Simulation summary

Crystal & Space group & Case & Functional & Remark & Average DOS within approximately ±0.4 eV of the Fermi level [states/eV per atom] \\
\hline
orthorhombic RuNiNb$_2$ & Pmma & 2 + 2 superlattice & SG4 & - & 0.984 \\
orthorhombic NiMo & Pmma & - & DFT (LDA) & - & 0.870 \\
Ga & Cmcm & - & WC & - & 0.356 \\
tetragonal PdNiB & P4/nbm & 2 + 2 superlattice & DFT-PBEsol & - & 0.572 \\
LaCuHg2 & Cmcm & - & vdW-DF-C09 & - & 0.653 \\
NbS2 & R-3m & - & r2SCAN+rVV10 & - & 0.512 \\
orthorhombic Mg$_4$ZnSiAl$_4$ & Pmmm & 1 + 1 superlattice & DFT (LDA) & doubtful & 0.364 \\
monoclinic ordered Hf$_{0.5}$Ti$_{0.5}$Te$_2$ & C2/m & - & vdW-DF2 & - & 0.459 \\